Computed values

Calculations on TeO2 (space group P212121) with rev-vdW-DF2 yield a density ρ of 5.83 g cm⁻³ and an energy above the convex hull of competing phases of 10 meV per atom. When TeO2 (paratellurite, P41212) is measured, the density is 6 g/cm³ (293 K).
Calculations on monoclinic Fe2(SO4)3 with r2SCAN+U yield a density ρ of 3.18 g cm⁻³ and an energy above the convex hull of competing phases of -81 meV per atom. In the lab, Fe2(SO4)3 (phase not stated) shows a density of 3.097 g/cm³ (specific gravity at 60/60 F).
Calculations on Al2BiP (space group I-42d) with r2SCAN+rVV10 yield a density ρ of 4.81 g cm⁻³, an energy above the convex hull of competing phases of 66 meV per atom and a cohesive energy per atom of 3.69 eV atom⁻¹.
Calculations on SrNiSn3 (space group I4mm) with DFT (r2SCAN) yield a density ρ of 6.79 g cm⁻³, an energy above the convex hull of competing phases of 6 meV per atom, a cohesive energy per atom of 3.65 eV atom⁻¹ and a DOS at the Fermi level of 0.35 per eV per atom.
Calculations on LaIn4 (space group Imma) with DFT (r2SCAN) yield a density ρ of 7.43 g cm⁻³, an energy above the convex hull of competing phases of 6 meV per atom, a cohesive energy per atom of 3.18 eV atom⁻¹ and a DOS at the Fermi level of 0.43 per eV per atom.
With r2SCAN+rVV10, we obtain for AgBiS (space group Pnma) a density ρ of 6.99 g cm⁻³, an energy above the convex hull of competing phases of 175 meV per atom and a cohesive energy per atom of 3.01 eV atom⁻¹.
Calculations on BaLa4Cu4FeO13 (space group P4/m) with r2SCAN+U yield a density ρ of 6.91 g cm⁻³, an energy above the convex hull of competing phases of -3 meV per atom and a DOS at the Fermi level of 0.26 per eV per atom.
Calculations on ScNiGa2 (space group Cmcm) with DFT (r2SCAN) yield a density ρ of 6.60 g cm⁻³, an energy above the convex hull of competing phases of -44 meV per atom, a cohesive energy per atom of 4.28 eV atom⁻¹ and a DOS at the Fermi level of 0.36 per eV per atom.
Calculations on CsGaS2-mC16 (space group C2/c) with DFT (r2SCAN) yield a density ρ of 3.50 g cm⁻³, an energy above the convex hull of competing phases of 13 meV per atom and a cohesive energy per atom of 3.59 eV atom⁻¹.
Calculations on ErUPt6 (space group P4/mmm) with r2SCAN+rVV10 yield a density ρ of 19.14 g cm⁻³, an energy above the convex hull of competing phases of -7 meV per atom and a DOS at the Fermi level of 0.54 per eV per atom.
With DFT (r2SCAN), we obtain for HfMn6Ga2Sn4 (space group P6/mmm) a density ρ of 8.05 g cm⁻³, an energy above the convex hull of competing phases of 20 meV per atom, a cohesive energy per atom of 3.57 eV atom⁻¹ and a DOS at the Fermi level of 0.49 per eV per atom.
Calculations on TlSe-type TlInS2 with DFT (r2SCAN) yield a density ρ of 6.09 g cm⁻³, an energy above the convex hull of competing phases of 18 meV per atom and a cohesive energy per atom of 3.28 eV atom⁻¹.
Calculations on HoNiSb2 (space group P4/nmm) with DFT (r2SCAN) yield a density ρ of 8.87 g cm⁻³, an energy above the convex hull of competing phases of 66 meV per atom and a DOS at the Fermi level of 0.53 per eV per atom.
With DFT (r2SCAN), we obtain for ScNi5 (space group F-43m) a density ρ of 7.69 g cm⁻³, an energy above the convex hull of competing phases of 41 meV per atom, a cohesive energy per atom of 4.78 eV atom⁻¹ and a DOS at the Fermi level of 1.06 per eV per atom.
Calculations on AuCrO4 (space group P-1) with r2SCAN+U yield a density ρ of 7.56 g cm⁻³ and an energy above the convex hull of competing phases of 143 meV per atom.
With r2SCAN+rVV10, we obtain for Sn5Te6 (space group C2/m) a density ρ of 6.38 g cm⁻³, an energy above the convex hull of competing phases of 14 meV per atom, a cohesive energy per atom of 3.19 eV atom⁻¹ and a DOS at the Fermi level of 0.45 per eV per atom.
With r2SCAN+U, we obtain for Cu5Zn6V6O26 (space group P-1) a density ρ of 4.76 g cm⁻³ and an energy above the convex hull of competing phases of 16 meV per atom.
With DFT (r2SCAN), we obtain for RhPd3 (space group I4/mmm) a density ρ of 11.85 g cm⁻³, an energy above the convex hull of competing phases of 57 meV per atom, a cohesive energy per atom of 4.37 eV atom⁻¹ and a DOS at the Fermi level of 0.86 per eV per atom.
With DFT (r2SCAN), we obtain for BaCaMgP2 (space group P3m1) a density ρ of 3.11 g cm⁻³, an energy above the convex hull of competing phases of 58 meV per atom and a cohesive energy per atom of 3.73 eV atom⁻¹.
Calculations on Zn2Si2As3P (space group C2) with r2SCAN+rVV10 yield a density ρ of 4.46 g cm⁻³, an energy above the convex hull of competing phases of 3 meV per atom and a cohesive energy per atom of 3.51 eV atom⁻¹.
Calculations on LiAgCl4 (space group C2/c) with rev-vdW-DF2 yield a density ρ of 3.19 g cm⁻³ and an energy above the convex hull of competing phases of 8 meV per atom.
With DFT-PBEsol, we obtain for Sc3MgAg4 (space group P4/mmm) a density ρ of 6.46 g cm⁻³, an energy above the convex hull of competing phases of 13 meV per atom and a DOS at the Fermi level of 0.73 per eV per atom.
With DFT (r2SCAN), we obtain for Zr3TiN4 (space group P-3m1) a density ρ of 6.87 g cm⁻³, a cohesive energy per atom of 7.01 eV atom⁻¹ and a DOS at the Fermi level of 0.199 per eV per atom.
With DFT (r2SCAN), we obtain for K2NiF4-type Ba2SnO4 a density ρ of 6.59 g cm⁻³, an energy above the convex hull of competing phases of -31 meV per atom and a cohesive energy per atom of 5.26 eV atom⁻¹. In the lab, Ba2SnO4 (I4/mmm) shows a density of 6.4 g/cm³ (nanostructure, experimental, nanocrystalline powder, hydrostatic in toluene).